trigonal HfNbN2 [P3m1] was studied in PBEsol, where its DOS near EF (about ±0.2 eV) equals 0.667 states/eV per atom and its avg. Fermi velocity vF equals 2.839 10⁵ m/s.
Within r2SCAN, tetragonal Li2CdSiS4 [I-4] (-1% [001] uniaxial strain) is found to have a mean atomic volume of 20.9 Å^3/atom.